First-principles data

Crystal; Theory; Remark; Hill-averaged shear modulus G_H [GPa]; Young's modulus (Voigt–Reuss–Hill average) [GPa]; Elastic modulus C11 [GPa]; Elastic modulus C12 [GPa]; Elastic modulus C13 [GPa]; Elastic modulus C33 [GPa]
LiNbO3-type MnSnO3; PET-OMat-S (machine-learned potential); not the ground state; 70.03; 182.0; 265.8; 122.2; 101.5; 201.0